{"compound": "orthorhombic Ni₂Si₃", "space_group": "No. 62", "method": "r2SCAN meta-GGA", "E_form [eV per atom]": -0.22}
{"compound": "trigonal Cd₂MnTe₃", "space_group": "No. 156", "method": "r2SCAN+rVV10", "mean atomic volume [Å³ per atom]": 33.4}
{"compound": "tetragonal Ag₂CdGeTe₄", "space_group": "No. 82", "method": "r2SCAN+rVV10", "G [GPa]": 14, "Young's modulus [GPa]": 37}
{"compound": "monoclinic Rb₂Mo(O₂)₄", "space_group": "No. 14", "method": "r2SCAN+rVV10", "mean atomic volume [Å³ per atom]": 15.4}
{"compound": "trigonal Mg₂ZrN₂", "space_group": "No. 164", "method": "r2SCAN+rVV10", "specific surface energy of the easiest face in its most favourable termination [J/m²]": 0.86, "work function of the most stable termination of the lowest-energy surface [eV]": 4.10}
{"compound": "(201) monoclinic Ta₂PtSe₇ surface", "space_group": "No. 12", "method": "r2SCAN+rVV10", "WF [eV]": 5.43}
{"compound": "TiTcN2", "space_group": "Pmmn", "method": "r2SCAN meta-GGA", "E_form [eV per atom]": -0.84}
{"compound": "delafossite CuGaO₂", "space_group": "No. 166", "method": "r2SCAN meta-GGA", "D_calc [g/cm^3]": 6.30, "formation energy ΔEcp relative to the most competing phases [meV atom⁻¹]": -12, "crystal binding energy relative to isolated atoms [eV per atom]": 4.61, "expt.": "density 6.034 g/cm³ (X-ray)"}
{"compound": "cubic TiPt₇", "space_group": "No. 225", "method": "r2SCAN meta-GGA", "mean atomic volume [Å³ per atom]": 15.2}
{"compound": "tetragonal Rh₄In₃Ga", "space_group": "No. 123", "method": "r2SCAN meta-GGA", "G [GPa]": 70, "Young's modulus [GPa]": 186}
{"compound": "orthorhombic Ni₅RhIn₃Sn₃", "space_group": "No. 25", "method": "r2SCAN meta-GGA", "E_form [eV per atom]": -0.25}
{"compound": "LuCu2O4", "space_group": "I41/a", "method": "r2SCAN meta-GGA", "maximum local magnetic moment [μ_B]": 0.57, "saturation magnetization [T]": 0.00}
{"compound": "BaSnF4", "space_group": "P4/nmm", "method": "r2SCAN+rVV10", "E_form [eV per atom]": -3.39}
{"compound": "(031) orthorhombic CaTi₂SnO₆ surface", "space_group": "No. 38", "method": "DFT (PBEsol)", "specific surface energy [J/m²]": 0.97}
{"compound": "tetragonal Fe₆CoIn", "space_group": "No. 123", "method": "r2SCAN meta-GGA", "bulk modulus K [GPa]": 167}
{"compound": "BaSr3", "space_group": "Pm-3m", "method": "PBEsol, for its lowest face", "γs [J/m²]": 0.38, "electron work function [eV]": 2.46}
{"compound": "tetragonal Rb₂CdSiSe₄", "space_group": "No. 121", "method": "r2SCAN+rVV10", "E_form [eV per atom]": -1.03}
{"compound": "(112) tetragonal LaMg₂Si₂ surface", "space_group": "No. 123", "method": "r2SCAN meta-GGA", "specific surface energy [J/m²]": 1.11}
{"compound": "beta-VO(SO4)", "space_group": "Pnma", "system": "(101) surface", "method": "r2SCAN+U", "ionization energy [eV]": 7.17}
{"compound": "LiB6C", "space_group": "Amm2", "method": "r2SCAN meta-GGA", "remark": "another defect is cheaper", "lowest antisite pair formation energy [eV]": 8.33}
{"compound": "HfPdCuIn", "space_group": "F-43m", "system": "(331) surface", "method": "r2SCAN meta-GGA", "specific surface energy [J/m²]": 1.71}
{"compound": "orthorhombic SnSO₄", "space_group": "No. 62", "method": "HSE06 hybrid DFT", "theoretical band gap [eV]": 5.27}
{"compound": "(101) tetragonal MnNi₁₅Zn₄ surface", "space_group": "No. 123", "method": "r2SCAN meta-GGA", "specific surface energy [J/m²]": 2.34}
{"compound": "(010) monoclinic CuGe₂As₃ surface", "space_group": "No. 9", "method": "r2SCAN meta-GGA", "remark": "on (010), O next to Ge, H to As", "r2SCAN activation energy for H₂O dissociation from the gas phase [eV]": 0.05, "energy barrier for H₂O dissociation from the molecularly adsorbed state (r²SCAN) [eV]": 0.71, "TS energy for H₂O bond scission calculated with the r2SCAN meta-GGA [eV]": 0.052, "final-state energy for H₂O dissociation onto adjacent sites (r2SCAN) [eV]": -0.93}